{"compound": "amorphous HfO2 surface bearing 6.7 OH groups per nm²", "system": "reaction C6H5S* + H2O → PhSH + OH* at a full inhibitor layer of benzenethiol (bound by PhSH + OH* → C6H5S* + H2O; 4.2 per nm²), 1.19 nm² cell", "method": "HSE06-D3(BJ)//r2SCAN+rVV10", "remark": "r2SCAN+rVV10 missed its lab check on layers' densities and losses; one patch of a glass that a learned potential made", "energy of the adsorbed products relative to the separated reactants [eV]": -0.52, "ΔE, separated reactants → separated products [eV]": 0.42, "desorption energy of the gaseous by-product [eV]": 0.94}
{"compound": "decomposition of adsorbed CCHCC to adsorbed CHC and adsorbed C2 on the Ir(211) surface", "method": "rev-vdW-DF2", "remark": "not checked against measurements", "ΔE_rxn (species adsorbed separately) [eV]": -0.91}
{"compound": "reaction Al(acac)(CH3)2* → Al(CH3)2* + acac* on Ru(10-15)", "system": "acac: acetylacetonate", "method": "optB88-vdW//rev-vdW-DF2", "remark": "this method puts whole depositions too far uphill", "ΔE_rxn (species adsorbed separately) [eV]": -0.24}
{"compound": "amorphous MoO3 with 4.1 OH per nm² (a model of molybdenum's native oxide)", "system": "reaction pyridine → C5H5N(H)* (in which the surface's O-H bond parts, with what it took from the surface in brackets), 1.46 nm² cell", "method": "r2SCAN+rVV10", "remark": "not checked against measurements; one patch of a glass that a learned potential made; other bonds change too", "energy of the adsorbed products relative to the separated reactants [eV]": -1.74}
{"compound": "CH3CCH2* → CH3CCH* + H* on Mo(110)", "method": "rev-vdW-DF2", "remark": "not checked against measurements", "ΔE_rxn (species adsorbed separately) [eV]": -1.18}
{"compound": "low-cristobalite SiO2(101) with 4.9 single silanol groups per square nanometre", "system": "reaction O-Zr(C5H5)(NMe2)2* + H → O-Zr(C5H5)(NMe2)* + HNMe2 (ligand's removal by a hydrogen atom; following O-H* + ZrCp(NMe2)3 → O-Zr(C5H5)(NMe2)2* + HNMe2; the grafted Zr is bonded to one O of the surface), 1.63 nm² cell", "method": "ωB97M-V//r2SCAN+rVV10", "remark": "not checked against measurements", "E_rxn at the most stable site found (separated products vs. separated reactants) [eV]": -0.72}
{"compound": "a-Si3N4 surface bearing 4.3 NH2 groups and 4.3 NH groups per nm²", "system": "reaction [C4H7O2]* + MoO2Cl2 → Cl* + [C4H7O2]MoO2Cl at a full inhibitor layer of butanoic acid (bound by nPrCOOH + NH2* → C4H7O2* + NH3; 4.3 per nm²), less one molecule per cell,, 1.16 nm² cell", "method": "r2SCAN+rVV10", "remark": "not checked against measurements; its edge-sharing tetrahedra may be unusually reactive; one patch of a glass that a learned potential made; the slab has a lower form", "energy of the adsorbed products relative to the separated reactants [eV]": -0.14, "ΔE, separated reactants → separated products [eV]": 0.65}
{"compound": "I atom transfer from adsorbed SiCl3I to the Si-terminated TaSi2(10-12) surface, leaving SiCl3*", "method": "optB88-vdW//rev-vdW-DF2", "remark": "not checked against measurements; the surface itself rearranges", "ΔE_rxn (species adsorbed separately) [eV]": -1.37}
{"compound": "the reaction CH3NH2* → CH3* + NH2* on Co/Si-terminated CoSi(100)", "method": "rev-vdW-DF2", "remark": "not checked against measurements", "ΔE_rxn (species adsorbed separately) [eV]": -0.37}
{"compound": "the reaction MoO2Cl2* → MoOCl2* + O* on Si-terminated hexagonal MoSi2(10-11)", "method": "rev-vdW-DF2", "remark": "this method puts whole depositions too far uphill", "ΔE_rxn (species adsorbed separately) [eV]": -0.46}
{"compound": "W(110) whose terrace holds 5.3 Cl atoms per nm²", "system": "etch step *WCl3 + *Cl → WCl4(g) (the W is an adatom, and takes Cl from the terrace), 1.13 nm² cell", "method": "rev-vdW-DF2//r2SCAN+rVV10", "remark": "not checked against measurements; a structure isn't fully relaxed", "reaction energy to the adsorbed product in its most stable configuration found [eV]": 0.06}
{"compound": "splitting of NH2NH* into NH2* + NH* on the mixed nitrogen/titanium-terminated TiN(100) surface", "method": "r2SCAN+rVV10//rev-vdW-DF2", "remark": "not checked against measurements", "ΔE_rxn (species adsorbed separately) [eV]": -0.89}
{"compound": "CH3NC(CH3)NCHO* → CH3NC(CH3)NCO* + H* on Cu(111)", "method": "RPBE//rev-vdW-DF2", "remark": "not checked against measurements", "ΔE_rxn (species adsorbed separately) [eV]": 0.80}
{"compound": "amorphous Al2O3 surface bearing 7.2 OH groups per nm²", "system": "reaction MoCl5 → MoCl4* + Cl* at a full inhibitor layer of hexafluoroacetylacetone (enol) (bound by Hhfac + OH* → C5HO2F6* + H2O; 2.7 per nm²), less one molecule per cell,, 1.11 nm² cell", "method": "r2SCAN+rVV10", "remark": "not checked against measurements; in the adsorbed product the ligand only bridges to the surface; one patch of a glass that a learned potential made; the slab has a lower form", "energy of the adsorbed products relative to the separated reactants [eV]": -0.54}
{"compound": "conversion of surface-bound RhCl(CO)2 and AlH3 into surface-bound AlH3Cl and Rh(CO)2 on Rh(111)", "method": "RPBE//rev-vdW-DF2", "remark": "this method puts whole depositions too far uphill", "ΔE_rxn (species adsorbed separately) [eV]": -1.01}
{"compound": "clean TiSi2(001) with the C54 structure", "system": "reaction Si(nPr)(OMe)3 → Si(nPr)(OMe)2* + OMe* (Si(nPr)(OMe)3 = trimethoxy(propyl)silane), 1.57 nm² cell", "method": "RPBE//r2SCAN+rVV10", "remark": "not checked against measurements; other bonds change too; the slab has a lower form", "energy of the adsorbed products relative to the separated reactants [eV]": -0.16}
{"compound": "reaction Ni(CO)* → Ni* + CO* on Ni/Si-terminated NiSi(111) precovered with 13.0 Si per nm²", "system": "1.16 nm² cell", "method": "optB88-vdW//rev-vdW-DF2", "remark": "this method puts whole depositions too far uphill", "ΔE_rxn (species adsorbed separately) [eV]": 0.97}
{"compound": "otherwise H-terminated Si(001)-(2×1)", "system": "reaction GeH2(g) → GeH2* (addition to dangling bonds; the Ge atom bridges the two sites) at the two atoms of one dimer (bare Si and bare Si), 2.36 nm² cell", "method": "rev-vdW-DF2//r2SCAN+rVV10", "remark": "not checked against measurements", "reaction energy from separated reactants to product [eV]": -2.78}
{"compound": "MgF2 (110) surface", "system": "ligand transfer F* + SiHCl(CH3)2 → Cl* + SiHF(CH3)2, which hands Cl to a top Mg atom (originally bonded to 5 F), 1.58 nm² cell", "method": "r2SCAN+rVV10", "remark": "not checked against measurements; the ligand ends on another atom", "E_rxn, isolated reactants to isolated products [eV]": -0.04, "product desorption energy [eV]": 0.57}